Relaxed structures from a DFT study of Mg on Sc's site next to Zr on Sc's site in Sc2O3 (Ia-3)

They can include metastable forms and reference structures, such as a clean host or a free molecule. Learned potentials proposed many of the starting structures, and made any amorphous part.

A periodic cell (MgO96Sc62Zr, charge -2), relaxed in r2SCAN:
160
Lattice="0 9.8338 9.8338 -9.8338 -9.8338 0 0 -9.8338 9.8338" pbc="T T T"
O -1.422 -1.169 1.042
O -3.866 -3.484 1.168
O -6.089 -5.988 1.519
Sc -2.561 -2.361 2.367
Sc -7.376 -7.367 2.456
Sc -4.571 -4.918 2.466
Sc -0.336 0.024 2.487
O -8.643 -8.766 3.4
O -6.102 -3.863 3.411
O -3.75 -1.05 3.489
O -5.974 -8.311 3.749
O -1.068 -1.509 3.738
O -3.846 -6.443 3.754
O -8.3 -6.091 3.847
O -3.423 -3.743 3.85
O -1.485 1.17 3.879
Sc -4.918 -2.452 4.58
Sc -0.025 2.458 4.554
Sc -7.375 -9.476 4.919
Sc -2.466 -5.251 4.91
Sc -7.379 -4.571 4.916
Sc -2.44 -0.33 4.911
Sc -4.912 -7.368 5.274
Sc -0.007 -2.451 5.256
O -8.311 -10.999 5.979
O -3.394 -8.661 5.987
O -6.435 -6.087 5.99
O -1.52 -3.746 5.983
O -3.401 1.175 5.995
O -8.759 -8.312 6.088
O -1.072 -6.436 6.087
O -5.984 -3.403 6.097
O -3.855 -1.525 6.119
O -1.067 3.386 6.096
O -8.664 -13.682 6.433
O -6.08 -8.76 6.43
O -3.749 -5.983 6.442
O -8.658 -3.852 6.444
O -1.161 -1.072 6.445
Sc -4.554 -9.84 7.342
Sc -7.346 -12.306 7.4
Sc -9.474 -9.838 7.37
Sc -7.373 -7.38 7.381
Sc -2.44 -7.386 7.39
Sc -5.271 -4.915 7.383
Sc -0.348 -4.918 7.38
Sc -7.374 -2.453 7.372
Sc -2.457 -2.454 7.376
Sc -4.564 0.005 7.371
Sc -2.468 2.463 7.37
Sc -0.35 4.91 7.367
O -8.675 -15.827 8.317
O -6.053 -10.883 8.318
O -1.176 -8.774 8.294
O -8.662 -5.988 8.312
O -3.752 -3.846 8.315
O -6.084 -1.065 8.318
O -1.168 1.061 8.315
O -3.279 -10.969 8.605
O -1.053 6.425 8.645
O -8.761 -11.354 8.663
O -3.871 -8.329 8.707
O -5.986 -6.428 8.671
O -1.061 -3.399 8.66
O -8.761 -1.523 8.661
O -3.85 1.519 8.672
O -6.466 -13.596 8.754
O -8.318 -8.666 8.763
O -1.524 -6.09 8.768
O -6.439 -3.747 8.774
O -3.395 -1.165 8.774
O -1.513 3.741 8.768
Sc -0.033 -7.407 9.501
Sc -4.914 -2.454 9.481
Sc 0 2.456 9.479
Sc -4.783 -12.127 9.573
Sc -7.38 -15.09 9.826
Sc -7.38 -10.202 9.837
Sc -7.38 -5.275 9.841
Sc -2.472 -4.566 9.848
Sc -7.378 -0.354 9.836
Sc -2.461 0.357 9.831
Sc -2.456 5.259 9.831
Zr -2.634 -9.54 10.011
Sc -4.919 -7.321 10.236
Sc -9.813 -2.478 10.181
Sc -0.004 -2.465 10.187
Sc -4.92 2.461 10.188
O -8.346 -13.595 10.904
O -6.434 -8.681 10.889
O -3.422 -6.024 10.89
O -8.302 -3.754 10.906
O -1.529 -1.163 10.894
O -6.435 1.167 10.899
O -3.392 3.723 10.898
O -8.776 -16.289 11.007
O -6.123 -11.444 10.986
O -1.092 -8.349 11.013
O -8.775 -6.435 11
O -3.849 -3.363 11.003
O -5.978 -1.517 11.002
O -1.07 1.524 11.002
O -1.17 5.986 11.327
O -8.703 -10.9 11.356
O -6.104 -5.974 11.367
O -1.179 -3.843 11.353
O -8.637 -1.069 11.36
O -3.749 1.064 11.356
O -3.755 -8.59 11.459
Sc -5.173 -9.939 12.141
Sc -9.503 -14.773 12.299
Sc -7.405 -12.297 12.308
Sc -7.355 -7.405 12.307
Mg -2.445 -7.316 12.336
Sc -9.495 -4.911 12.288
Sc -4.541 -4.93 12.303
Sc -7.372 -2.458 12.294
Sc -2.461 -2.455 12.285
Sc -5.272 0.003 12.29
Sc -0.361 0.002 12.287
Sc -2.461 2.461 12.292
O -8.674 -8.77 13.229
O -6.085 -3.848 13.233
O -3.747 -1.057 13.218
O -1.175 3.854 13.233
O -1.158 -5.968 13.255
O -8.791 -13.256 13.593
O -6.001 -8.288 13.594
O -3.861 -6.39 13.606
O -8.765 -3.398 13.578
O -1.064 -1.515 13.573
O -6.434 -11.016 13.671
O -8.323 -6.085 13.686
O -3.388 -3.73 13.683
O -6.434 -1.164 13.681
O -1.523 1.174 13.685
Sc -9.829 -7.374 14.4
Sc -4.917 -2.462 14.381
Sc -7.341 -9.482 14.723
Sc -2.459 -5.288 14.73
Sc -2.452 -0.355 14.741
Sc -7.373 -4.566 14.754
Sc -9.825 -12.293 15.098
Sc -4.914 -7.363 15.08
O -8.303 -11.006 15.814
O -6.44 -6.075 15.83
O -1.493 -3.763 15.79
O -8.764 -8.314 15.914
O -5.976 -3.39 15.915
O -3.85 -1.521 15.877
O -1.156 -1.073 16.237
O -6.087 -8.769 16.277
O -3.744 -5.976 16.295
Sc -9.489 -9.83 17.205
Sc -7.376 -7.374 17.208
Sc -5.267 -4.89 17.239
Sc -2.451 -2.492 17.161
O -3.735 -3.824 18.154
O -5.985 -6.443 18.505
O -8.321 -8.671 18.604
